DFT results

HSE06 predicts that MgIn2S4 (R-3m) has a HSE06 minimum same-k energy spacing from the lowest conduction band to the next near the conduction band minimum (up to 5 eV) of 1.09 eV and a limited density-of-states mass md for electrons with the HSE06 hybrid functional of 0.75 m_e.
HSE06 gives monoclinic antimony telluride iodide (C2/m, #12) (carriers: electrons) a HSE06 minimum same-k energy spacing from the lowest conduction band to the next near the conduction band minimum (up to 5 eV) of 0.87 eV and a limited density-of-states mass md for electrons with the HSE06 hybrid functional of 0.57 m_e.
HSE06 predicts that trigonal GaGeSe (P-3m1, #164) has a HSE06 minimum same-k energy spacing from the lowest conduction band to the next near the conduction band minimum (up to 5 eV) of 0.56 eV and a HSE06 electron effective mass averaged in the layer plane of 0.12 m_e.
HSE06 predicts that Be3SiAs2Se2 (P-4m2) has a HSE06 minimum same-k energy spacing from the lowest conduction band to the next near the conduction band minimum (up to 5 eV) of 0.44 eV.
HSE06 predicts that TcAlSi (P4/nmm) has a HSE06 minimum same-k energy spacing from the lowest conduction band to the next near the conduction band minimum (up to 5 eV) of 1.45 eV.
HSE06 gives orthorhombic Bi2TiO5 (Cmc21, #36) a HSE06 minimum same-k energy spacing from the lowest conduction band to the next near the conduction band minimum (up to 5 eV) of 0.36 eV.
HSE06 gives Y2ZnGaSiAsO2 (R3m) a HSE06 minimum same-k energy spacing from the lowest conduction band to the next near the conduction band minimum (up to 5 eV) of 0.63 eV and a limited density-of-states mass md for electrons with the HSE06 hybrid functional of 1.03 m_e.
HSE06 predicts that hexagonal silicon monophosphide (P63/mmc, #194) has a HSE06 minimum same-k energy spacing from the lowest conduction band to the next near the conduction band minimum (up to 5 eV) of 0.00 eV and a limited density-of-states mass md for electrons with the HSE06 hybrid functional of 1.12 m_e.
HSE06 predicts that orthorhombic InSbS3 (Pnma, #62) (carriers: electrons) has a HSE06 minimum same-k energy spacing from the lowest conduction band to the next near the conduction band minimum (up to 5 eV) of 0.08 eV and a limited density-of-states mass md for electrons with the HSE06 hybrid functional of 0.78 m_e.
HSE06 gives Ga9As8N (P1) a HSE06 minimum same-k energy spacing from the lowest conduction band to the next near the conduction band minimum (up to 5 eV) of 1.10 eV and a limited density-of-states mass md for electrons with the HSE06 hybrid functional of 0.07 m_e.